AgErP2Se6 [P-31c] was studied in G0W0@r2SCAN (remark: 4f levels left out), where its minimum direct gap from r²SCAN-based G₀W₀ equals 2.90 eV and its energy of the minimum direct gap above E_g in r²SCAN-based G₀W₀ equals 0.12 eV.
NbU4N5 [I4/m] was studied in r2SCAN, where its ΔH_f equals -1.5 eV atom⁻¹.
Within r2SCAN, TlAuS2 [C2/c] is found to have a density ρ of 6.81 g cm⁻³, a formation energy with respect to competing phases of 64 meV atom⁻¹ and an atomisation energy per atom of 3.05 eV atom⁻¹.
Within PBE, LiNiFeF6 [P42nm] is found to have a density ρ of 3.83 g cm⁻³, a formation energy with respect to competing phases of -1 meV atom⁻¹ and an atomisation energy per atom of 4.23 eV atom⁻¹.
Within r2SCAN, CoMnB [Fmmm] is found to have a computed VBM–CBM gap of 0.0 eV.
RbCd2Zn2Sb3 [P63/mmc] was studied in r2SCAN+rVV10, where its density ρ equals 5.63 g cm⁻³, its formation energy with respect to competing phases equals 27 meV atom⁻¹ and its atomisation energy per atom equals 2.12 eV atom⁻¹.
Within r2SCAN, SrEuGe2 [Amm2] is found to have a ΔH_f of -0.7 eV atom⁻¹.
Within r2SCAN+rVV10, InZnLi3Si2 [Pmm2] is found to have a net magnetization of 0.0 μ_B/atom.
Within HSE06, TbBa2SbO6 [Fm-3m] (remark: 4f levels left out) is found to have a computed VBM–CBM gap of 5.8 eV.
Within r2SCAN+rVV10, SrCs2Cl4 [I4/mmm] is found to have a ΔH_f of -2.6 eV atom⁻¹.
Li3BeMnN4 [P-42m] was studied in PBE, where its density ρ equals 2.41 g cm⁻³, its formation energy with respect to competing phases equals 153 meV atom⁻¹ and its atomisation energy per atom equals 4.15 eV atom⁻¹.
Within r2SCAN+rVV10, AgTlI2 [I4/mcm] is found to have a density ρ of 7.14 g cm⁻³, a formation energy with respect to competing phases of -2 meV atom⁻¹ and an atomisation energy per atom of 2.62 eV atom⁻¹.